Calculated properties

Q: What does optB88-vdW on rev-vdW-DF2 geometries give for an ordered monolayer of the phosphonic acid C18H39O3P (R-PO(OH)2 → RPO3H* + ½ H2, R = octadecyl) on clean molybdenum (110) surface (remark: this kind of calculation missed its lab check)?
A: The coverage Γ of lowest E per molecule (tested at 3.58, 4.09 and 4.77) is 4.77 molecules/nm².